Simulation summary

According to WC, monoclinic Ga3AlN3As in Pm (under biaxial strain of +2.4% in the (001) plane) has a density of states within about 0.2 eV of the Fermi level of 0.046 states/eV per atom.

At the DFT-r2SCAN level, tetragonal InB3Sb4 in P-4m2 shows a density of states within about 0.2 eV of the Fermi level of 0.079 states/eV per atom.

According to DFT-PBEsol, orthorhombic ScV3N4 in Cmmm has a density of states within about 0.2 eV of the Fermi level of 0.634 states/eV per atom, a shear modulus (Hill average) of 186.4 GPa, a Young's modulus (Hill average) of 465.0 GPa, a Poisson's ratio (Hill average) of 0.247, a longitudinal speed of sound in a polycrystal of 9.726 km/s and a transverse speed of sound in a polycrystal of 5.637 km/s.

According to BEEF-vdW, rhombohedral Ti3S5Se in R3 has a density of states within about 0.2 eV of the Fermi level of 0.136 states/eV per atom.

At the optB88-vdW level, tetragonal SrCu2GeP in I4mm shows a density of states within about 0.2 eV of the Fermi level of 0.251 states/eV per atom.

According to DFT-r2SCAN, monoclinic NiAg4Sn in C2/m (in the unit cell of PdAg4Sn) has a density of states within about 0.2 eV of the Fermi level of 0.421 states/eV per atom.

At the DFT-PBEsol level, tetragonal InTiGa2 in P4/mmm shows a density of states within about 0.2 eV of the Fermi level of 0.627 states/eV per atom, a mean Fermi velocity of 5.094 10⁵ m/s, an elastic constant C11 of 100.9 GPa, an elastic constant C12 of 111.7 GPa, an elastic constant C13 of 68.25 GPa and an elastic constant C33 of 157.0 GPa.

According to DFT (LDA), rhombohedral SnGeSb2Se5 in R3m has a density of states within about 0.2 eV of the Fermi level of 0.111 states/eV per atom.

According to DFT (LDA), rhombohedral La2AsTe in R-3m (under biaxial strain of +1% in the (11-20) plane) has a density of states within about 0.2 eV of the Fermi level of 0.389 states/eV per atom, a mean Fermi velocity of 6.235 10⁵ m/s, an energy relative to the unstrained cell of 2.394 meV/atom and a mean in-plane stress, positive in tension of 1.268 GPa.

According to DFT-HSE06, Co2C in Pnnm (-1.5% biaxial strain in the (001) plane) has a density of states within about 0.2 eV of the Fermi level of 0.451 states/eV per atom, an energy relative to the unstrained cell of 6.022 meV/atom and a mean in-plane stress, positive in tension of -7.512 GPa.

At the r²SCAN+rVV10 level, tetragonal Mn4Pd4Ge in I4/mmm (in the unit cell of Ag4Pd4Ge) shows a density of states within about 0.2 eV of the Fermi level of 0.460 states/eV per atom, a spin polarisation near the Fermi level of -26.94 % and a largest spin moment on one atom of 4.212 μB.

According to DFT-PBEsol, hexagonal WV4C5 in P-6m2 (in the unit cell of WMo4C5) has a density of states within about 0.2 eV of the Fermi level of 0.745 states/eV per atom, a spin polarisation near the Fermi level of -16.16 % and a largest spin moment on one atom of 0.544 μB.

At the SCAN level, trigonal PtPd2 in P-3m1 (under biaxial strain of +1% in the (0001) plane) shows a density of states within about 0.2 eV of the Fermi level of 1.801 states/eV per atom, a mean Fermi velocity of 3.169 10⁵ m/s, an energy relative to the unstrained cell of 2.877 meV/atom and a mean in-plane stress, positive in tension of 3.099 GPa.

At the MS-PBEl level, Ca2NiPtGa in Imm2 shows a density of states within about 0.2 eV of the Fermi level of 0.474 states/eV per atom.

According to BEEF-vdW, rhombohedral HgGeSb2 in R-3m has a density of states within about 0.2 eV of the Fermi level of 0.588 states/eV per atom and a mean Fermi velocity of 8.635 10⁵ m/s.

According to rSCAN, orthorhombic Cu2Au in Immm (in the unit cell of Pd2Au) has a density of states within about 0.2 eV of the Fermi level of 0.295 states/eV per atom and a mean Fermi velocity of 10.07 10⁵ m/s.

According to r²SCAN+SOC, hexagonal Y3PtGa3Si2 in P-62m has a density of states within about 0.2 eV of the Fermi level of 0.411 states/eV per atom.

At the r²SCAN+rVV10 level, trigonal HfW3C2As2 in P3m1 (in the unit cell of HfTa3C2As2) shows a density of states within about 0.2 eV of the Fermi level of 0.466 states/eV per atom.

According to vdW-DF2, monoclinic LaCoAl in C2/m has a density of states within about 0.2 eV of the Fermi level of 0.687 states/eV per atom.

According to AM05, rhombohedral ZrCoSi2 in R-3m has a density of states within about 0.2 eV of the Fermi level of 0.557 states/eV per atom, a mean Fermi velocity of 4.176 10⁵ m/s, a Drude plasma energy (mean over directions) of 4.460 eV, a Drude plasma energy (in the basal plane) of 4.866 eV, a Drude plasma energy (along c) of 3.509 eV and a resistivity times mean free path, ρλ (mean over directions) of 11.22 10⁻¹⁶ Ω m².

According to DFT (LDA), FeB-type TiSi in Pnma (+1% biaxial strain in the (001) plane) has a density of states within about 0.2 eV of the Fermi level of 0.318 states/eV per atom.

At the AM05+SOC level, Nb3Au2 in I4/mmm (+3% uniaxial strain along [100]) shows a density of states within about 0.2 eV of the Fermi level of 0.694 states/eV per atom.

At the GAM level, Ba4SbP in P4/mmm shows a density of states within about 0.2 eV of the Fermi level of 0.548 states/eV per atom.

At the DFT-PBEsol level, rhombohedral BaPdCdGa in R3m (uniaxial strain ε = +2% along [0001]) shows a density of states within about 0.2 eV of the Fermi level of 0.608 states/eV per atom, a mean Fermi velocity of 4.859 10⁵ m/s, an energy relative to the unstrained cell of 1.074 meV/atom and a uniaxial stress, positive in tension of 0.738 GPa.